With DFT (PBE), we obtain for a free-standing 2D crystal of LuNbN<sub>2</sub>Br<sub>2</sub> (remark: doubtful) an ionization energy of 6.72 eV.